r²SCAN+rVV10 predicts that As₂Mn₂S₃Se₅ (P1) has a formation energy of -0.39 eV per atom.
GAM gives NiAuSn4 (P21/c) (remark: doubtful: it includes the strain energy of another functional's geometry) a formation energy of 0.12 eV per atom.
rMS-RPBEl predicts that Fe₄Mn₂Ni₃Pt₃ (P4mm) (remark: doubtful: it includes the strain energy of another functional's geometry) has a formation energy of -0.21 eV per atom.
hybrid DFT (HSE06) gives Hg₂MgS₃ (Cm) a formation energy of -0.65 eV per atom.
DFT (PBEsol) predicts that HgPbS₃Zn (C2) has a formation energy of -0.39 eV per atom.
DFT (r2SCAN) gives AgSe₂Y (P4̄2₁m) a formation energy of -1.45 eV per atom.
DFT (r2SCAN) gives Ag₂Cu (Fmmm) a formation energy of 0.04 eV per atom.
DFT (PBEsol) gives CaO₈TeZr₂ (Cmmm) a formation energy of -2.63 eV per atom.
optPBE-vdW predicts that La3Ag3Ga6Al2In (F222) has a formation energy of -0.50 eV per atom.
r²SCAN+D3(BJ) predicts that Cl₆Cu₂Sn (R3) has a formation energy of -0.93 eV per atom.
DFT (PBEsol) gives U2N2Te (I4/mmm) a formation energy of -1.31 eV per atom.
DFT (PBEsol) predicts that AuGaSc (P6̄2m) has a formation energy of -0.79 eV per atom.
DFT (r2SCAN) gives Ba₄GeI₂Te (P2/m) a formation energy of -1.66 eV per atom.
PET-OMAD-S (machine-learned potential) predicts that NbTe₄ (P4/mcc) has a formation energy of -0.34 eV per atom.
DFT (PBEsol) predicts that In₅Se₃Y₄ (C2/m) has a formation energy of -0.94 eV per atom.
DFT (PBEsol) gives CrGeMn₂N (I4/mcm) (remark: doubtful) a formation energy of -0.40 eV per atom.
hybrid DFT (HSE06) predicts that Ag₂Ge₄HfNb (Imma) (remark: doubtful: it includes the strain energy of another functional's geometry) has a formation energy of -0.25 eV per atom.
DFT (r2SCAN) gives Ti4NiGaN2 (P-6m2) a formation energy of -1.20 eV per atom.
optB88-vdW predicts that C₅Mo₂Ti₃ (C2/m) (remark: doubtful: it includes the strain energy of another functional's geometry) has a formation energy of -0.65 eV per atom.
PET-OMat-S (machine-learned potential) predicts that AsBaNiPV (C222₁) has a formation energy of -0.79 eV per atom.
rev-vdW-DF2 gives GaInPd₂ (P6₃/mmc) (remark: doubtful: it includes the strain energy of another functional's geometry) a formation energy of -0.55 eV per atom.
MACE-MPA-0 (machine-learned potential) predicts that AsLa₂Sb (P6₃/mmc) has a formation energy of -1.35 eV per atom.
DFT (r2SCAN) predicts that AgAl₆Cu₂Ni (P3m1) has a formation energy of -0.25 eV per atom.
DFT (r2SCAN) gives Cl₆NaTl₂Y (R3̄) a formation energy of -1.98 eV per atom.
PBEsol+D3 predicts that CaMgS2O8 (P-3m1) has a formation energy of -2.18 eV per atom.
PET-OMat-S (machine-learned potential) predicts that MgSSeZn (Pm) has a formation energy of -1.03 eV per atom.
hybrid DFT (HSE06) predicts that Ru2Ir2CuAl3 (R-3m) (remark: doubtful: it includes the strain energy of another functional's geometry) has a formation energy of -0.68 eV per atom.
WC predicts that BiMg₄O₁₂P₂Sb (Amm2) (remark: doubtful: it includes the strain energy of another functional's geometry) has a formation energy of -2.31 eV per atom.
hybrid DFT (HSE06) predicts that Ba₂Mg₄STe₅ (C2) has a formation energy of -1.36 eV per atom.
DFT (r2SCAN) predicts that TiNb5Rh4Cu4Al2 (Fmm2) has a formation energy of -0.30 eV per atom.
DFT (PBEsol) predicts that Rh₃Ru₁₁ (P3m1) has a formation energy of 0.00 eV per atom.
hybrid DFT (HSE06) gives Br₃Cl₃Cs₂KMo (Fmm2) a formation energy of -1.66 eV per atom.